Q: What does DFT-HSE06 give for a N interstitial in AlN (charge +1, spin 1, about Cs symmetry, nucleus: Al with 4 N at 1.84 to 1.89 Å, 1.89 Å from the atom with the most spin, mean of 2 alike) (remark: the isotropic part lacks core polarization)?
A: The ²⁷Al principal hyperfine constant Aii (smallest in magnitude) is 16.7 MHz, the ²⁷Al principal hyperfine constant Aii (middle in magnitude) is 17.2 MHz and the aluminum-27 A-tensor principal value with the largest magnitude is 30.2 MHz.

Q: What does DFT-HSE06 give for an Al–vacancy defect pair (Al_Zn–V_Zn) in ZnO (charge 0, spin 1/2, about C1 symmetry, nucleus: Al with 4 O at 1.73 to 1.80 Å, part of the defect, 5.26 Å from the atom with the most spin) (remark: the isotropic part lacks core polarization)?
A: The ²⁷Al principal hyperfine constant Aii (smallest in magnitude) is 0.10 MHz, the ²⁷Al principal hyperfine constant Aii (middle in magnitude) is -0.29 MHz and the aluminum-27 A-tensor principal value with the largest magnitude is -0.32 MHz.